Calculated properties

According to r2SCAN, LaSnSbO6 in P312, #149 has a Fröhlich-model mass m* of valence-band holes of 4.7 m0 and an electron Fröhlich mass of 0.47 m0. According to r2SCAN, the calcium aluminum antimonide Ca5Al2Sb6 in Pbam, #55 has a Fröhlich-model mass m* of valence-band holes of 0.61 m0 and an electron Fröhlich mass of 0.40 m0. According to r2SCAN, alpha-trisilicon tetranitride in P31c, #159 has a Fröhlich-model mass m* of valence-band holes of 3.2 m0 and an electron Fröhlich mass of 0.80 m0. According to r2SCAN, scheelite-type yttrium vanadate has a Fröhlich-model mass m* of valence-band holes of 3.0 m0 and an electron Fröhlich mass of 3.8 m0.